When intact adsorbed SiMe3(NHSiMe3) on OH-terminated α-cristobalite SiO2(101) bearing 4.9 single Si–OH groups per square nanometer (coverage 0.61 × 10¹⁴ cm⁻²) is calculated with r²SCAN on r²SCAN+rVV10 geometries, the ΔE_vac relative to the adsorbate-free surface is -0.48 eV.